First-principles data

[r2SCAN] beta1-NiZn [P4/mmm], (101) surface (remark: on (101), nearest to Ni): kinetic barrier to dissociation of surface-bound H₂S with the r2SCAN meta-GGA = 0.07 eV, E_TS for H₂S dissociation in r2SCAN = -0.32 eV
[r2SCAN] ThPdGa₅ [P4/mmm], (112) surface plane (remark: on (112), nearest to Ga and Th): kinetic barrier to dissociation of surface-bound H₂S with the r2SCAN meta-GGA = 0.20 eV, r2SCAN dissociative adsorption energy of H₂S (adjacent fragments) = -1.15 eV, E_TS for H₂S dissociation in r2SCAN = -0.449 eV